HSE06+D3 predicts that chalcopyrite ZnGeSb₂ has a computed least direct gap of 0.79 eV, a density of 5.81 g/cm³ and an energy above competing phases of 35 meV/atom.
HSE predicts that monoclinic TiGeO₄ in No. 13 has a computed least direct gap of 4.25 eV and a computed band gap with spin-orbit coupling of 3.94 eV.
HSE gives tetragonal Si₃P₄ in No. 121 a computed least direct gap of 1.29 eV.
HSE gives tolovkite (IrSbS) a computed least direct gap of 2.32 eV.
HSE predicts that monoclinic SiClF₃ in No. 4 has a computed least direct gap of 8.08 eV.
HSE gives Y2WO6 in P42/mnm a computed least direct gap of 4.11 eV.
HSE predicts that MgBe2Te3 in Cc has a computed least direct gap of 3.13 eV.
HSE gives trigonal NbTaMgBa₃O₉ in No. 156 a computed least direct gap of 4.73 eV and a computed band gap with spin-orbit coupling of 4.49 eV.
HSE predicts that BaThN2 in R-3m has a computed least direct gap of 0.97 eV.
HSE gives rhombohedral SnLa₂CaO₆ in No. 148 a computed least direct gap of 6.16 eV, a density of 6.10 g/cm³ and an energy above competing phases of 33 meV/atom.
HSE gives trigonal Hf₂N₂S in No. 164 a computed least direct gap of 2.99 eV.
HSE predicts that rhombohedral AlBiO₃ in No. 161 has a computed least direct gap of 4.08 eV and a computed band gap with spin-orbit coupling of 3.61 eV.